{"formula": "SrAl2PbO6", "sg": "R32", "case": "at 12 GPa", "xc": "PBE0", "computed E_gap [eV]": 1.8}
{"formula": "AsP", "case": "atomically thin sheet, -1.5% biaxial strain in its plane", "xc": "HSE06@PBE", "computed E_gap [eV]": 0.9}